According to LAK + Boltzmann transport with a constant mean free path, D023 Pd$_{3}$Tl (r2SCAN structure) (remark: the same calculation in r2SCAN missed its lab check) has an ordinary R$_{H}$ (B ∥ a, B → 0, 295 K) of 15.9 ×10⁻¹⁰ m³/C, a low-field ordinary Hall coefficient R$_{H}$ at 295 K for B ∥ c of 2.13 ×10⁻¹⁰ m³/C and an ordinary ⟨R$_{H}$⟩ (295 K, B → 0, orientation average) of 11.3 ×10⁻¹⁰ m³/C.
At the r2SCAN + spin-orbit coupling + Boltzmann transport with a constant mean free path level, La$_{11}$Ni$_{4}$In$_{9}$ [Cmmm, #65] (r2SCAN structure, axes c < a < b) (remark: the same calculation in r2SCAN missed its lab check; the mean Hall coefficient's sign depends on the scattering that is assumed; may not be converged; so anisotropic that a polycrystal's value can lie far from the mean) shows an ordinary R$_{H}$ (B ∥ a, B → 0, 295 K) of -0.961 ×10⁻¹⁰ m³/C, an ordinary low-field Hall coefficient R$_{H}$ for B ∥ b at 295 K (negative for electrons) of -1.91 ×10⁻¹⁰ m³/C, a low-field ordinary Hall coefficient R$_{H}$ at 295 K for B ∥ c of 18.7 ×10⁻¹⁰ m³/C and an ordinary ⟨R$_{H}$⟩ (295 K, B → 0, orientation average) of 5.29 ×10⁻¹⁰ m³/C.
At the HSE06 + Boltzmann transport with a constant mean free path level, SrNi2Al9 [P6/mmm] (r2SCAN structure) (remark: the same calculation in r2SCAN missed its lab check; the mean Hall coefficient's sign depends on the scattering that is assumed) shows an ordinary R$_{H}$ (B ∥ a, B → 0, 295 K) of -1.35 ×10⁻¹⁰ m³/C, a low-field ordinary Hall coefficient R$_{H}$ at 295 K for B ∥ c of -4.02 ×10⁻¹⁰ m³/C and an ordinary ⟨R$_{H}$⟩ (295 K, B → 0, orientation average) of -2.24 ×10⁻¹⁰ m³/C.
According to r2SCAN + Boltzmann transport with a constant relaxation time, CsCl-type LuAu (r2SCAN structure) (remark: this method missed its lab check on Hall coefficients for a constant mean free path) has an ordinary R$_{H}$ (295 K, B → 0) of 0.797 ×10⁻¹⁰ m³/C.
According to PBEsol + Boltzmann transport with a constant mean free path, Ni2TaGa [Fm-3m] (r2SCAN structure) (remark: the same calculation in r2SCAN missed its lab check; the lattice has imaginary phonons at 295 K in one or more functionals) has an ordinary R$_{H}$ (295 K, B → 0) of 2.85 ×10⁻¹⁰ m³/C.
At the r2SCAN + spin-orbit coupling + Boltzmann transport with a constant relaxation time level, RbCu$_{4}$S$_{3}$ [P4/mmm, #123] (r2SCAN structure) (remark: the same calculation in r2SCAN missed its lab check on Hall coefficients for a constant mean free path; so anisotropic that a polycrystal's value can lie far from the mean) shows an ordinary R$_{H}$ (B ∥ a, B → 0, 295 K) of 7.96 ×10⁻¹⁰ m³/C, a low-field ordinary Hall coefficient R$_{H}$ at 295 K for B ∥ c of 4.35 ×10⁻¹⁰ m³/C and an ordinary ⟨R$_{H}$⟩ (295 K, B → 0, orientation average) of 6.75 ×10⁻¹⁰ m³/C.
According to r2SCAN + Boltzmann transport with a constant relaxation time, LaPd$_{2}$Ga$_{2}$ [P4/nmm, #129] (r2SCAN structure) (remark: this method missed its lab check on Hall coefficients for a constant mean free path; a lower, magnetic state may exist; the mean Hall coefficient's sign depends on the scattering that is assumed; so anisotropic that a polycrystal's value can lie far from the mean) has an ordinary R$_{H}$ (B ∥ a, B → 0, 295 K) of -0.087 ×10⁻¹⁰ m³/C, a low-field ordinary Hall coefficient R$_{H}$ at 295 K for B ∥ c of 0.950 ×10⁻¹⁰ m³/C and an ordinary ⟨R$_{H}$⟩ (295 K, B → 0, orientation average) of 0.259 ×10⁻¹⁰ m³/C.
According to LAK + Boltzmann transport with a constant relaxation time, CaBe$_{2}$Ge$_{2}$ [P4/nmm, #129] (r2SCAN structure) (remark: the same calculation in r2SCAN missed its lab check on Hall coefficients for a constant mean free path; so anisotropic that a polycrystal's value can lie far from the mean) has an ordinary R$_{H}$ (B ∥ a, B → 0, 295 K) of 4.76 ×10⁻¹⁰ m³/C, a low-field ordinary Hall coefficient R$_{H}$ at 295 K for B ∥ c of 1.28 ×10⁻¹⁰ m³/C and an ordinary ⟨R$_{H}$⟩ (295 K, B → 0, orientation average) of 3.60 ×10⁻¹⁰ m³/C.